Calculated properties

Compound & Case & Method & Remark & Adsorption-induced change in the spin magnetic moment of the ferromagnetic slab [μB per molecule] \\
\hline
bare (0001)-oriented cobalt surface & ordered monolayer of the alkyne C6H10 (R-C≡CH → RCC* + ½ H2, R = butyl), molecular coverage 3.81 nm⁻², 1 per periodic cell & rev-vdW-DF2 & not checked against measurements; uncertain by about 0.2 μB & -1.6 \\